DFT results

## gas-phase ion-pair formation e⁻ + Mo(NMe2)4 → Mo(NMe2)3⁺ + NMe2⁻ + e⁻
PBE0-D3(BJ)//ωB97X-D3(BJ) results
remark: not checked against measurements; a ground state's spin is unsure
minimum energy thermochemically required for the reaction at 0 K: 8.03 eV

## reaction Mo(NH3)(Cp)* → Mo(NH2)(Cp)* + H* on Mo/N-terminated β-Mo2N(001)
RPBE//rev-vdW-DF2 results
activation energy from the adsorbed reactant: 0.34 eV

## elementary step SiHCl3* + * → SiCl3* + H* on CoSi2(111) with Si termination
RPBE//rev-vdW-DF2 results
remark: the reactant is unbound in this method, so this means little
activation energy from the adsorbed reactant: 0.72 eV

## the reaction Co(CH3N(CH2)CH2CH2N(CH3)CH3)* → Co* + CH3N(CH2)CH2CH2N(CH3)CH3* on Al/Co-terminated CoAl(110)
RPBE//rev-vdW-DF2 results
remark: the program warned about an electronic state; DFT didn't follow the whole path; the saddle is mainly another motion than the bond's breaking
activation energy from the adsorbed reactant: 1.30 eV